DFT results

Formula	Symmetry	System	Functional	Result
Hg3CdTe4	P-43m	-	HSEsol	net magnetization 0.00 Bohr magnetons per atom
Ag6 Ga1 Mg3	P2_1/m	-	DFT (r2SCAN)	bulk modulus B_0 80 GPa
Si4 V5	P4_12_12	-	DFT-PBEsol	theoretical E_g 0.00 eV
Br1 Re3 Se4	P2_1/c	As dopant on a Se site (As_Se)	the study of a defect (r2SCAN+rVV10, along one configuration coordinate)	Huang–Rhys parameter S of the defect center 4.3; acceptor emission bandwidth at RT 0.18 eV